r2SCAN+rVV10 predicts that P63/mmc Hf2S(0001) on a Pnna BiTaO4(010) substrate has a shortest distance across of 1.98 Å and an interface dipole of 2.18 eV. r2SCAN predicts that Zr5Si3 on Si(001) has an interface energy of 0.95 J/m².